Simulation summary

compound & symmetry & system & theory & result & measured \\
\hline
orthorhombic Zr$_{2}$TiN & Immm & neutral titanium interstitial, 36-atom cell, from the pure elements & PET-OMat-S (machine-learned potential) & defect formation energy 3.57 eV & - \\
cubic TaW$_{2}$Mo & F$\bar{4}$3m & (110) slab, 9.0 Å film & EAM (force field) & surface energy per unit area 2.34 J/m² & - \\
tetragonal Y$_{3}$Pd$_{12}$In & P4/mmm & neutral yttrium vacancy defect (site 1 of 2), 32-atom cell & GGA-PBEsol & density of states N(E) averaged over approximately E$_{F}$ ± 0.4 eV 0.763 states/eV per atom & - \\
Sr$_{2}$AsI & - & (11$\bar{2}$0)-oriented slab, about 9 Å thick (on the ordered crystal's own axes), with Sb for the outermost As & HSE & VBM depth below vacuum 4.04 eV & - \\
rhombohedral YLuO$_{3}$ & R3c & (11$\bar{2}$0) slab, 5.7 Å film & r²SCAN+D3(BJ) & surface energy per unit area 1.47 J/m² & - \\
InGaAs2 & Cmmm & - & GW (G0W0@HSE06) & calculated electronic band gap 0.89 eV & Ga0.5In0.5As (alloy, F-43m): band gap = 0.75 eV \\
cubic Cr$_{23}$C$_{6}$ & Fm$\bar{3}$m & substitutional vanadium impurity at the chromium site (12-fold site), 1 in 23 & LDA & density of states N(E) averaged over approximately E$_{F}$ ± 0.4 eV 0.872 states/eV per atom & - \\
RuCoNi2 & R-3m & (11-20) surface, 5.1 Å film & GGA-PBEsol & WF 4.57 eV & - \\